DFT results

Zn3MoO6 [R-3]
functional: MS1
remark: doubtful: it includes the strain energy of another functional's geometry
energy of formation: -1.53 eV/atom

AuCuZnAl [P4mm]
functional: DFT-PBEsol
elastic constant C13: 127.8 GPa
elastic constant C33: 192.6 GPa
elastic constant C44: 75.68 GPa
Drude plasma energy (mean over directions): 7.397 eV
Drude plasma energy (in the basal plane): 7.699 eV
Drude plasma energy (along c): 6.753 eV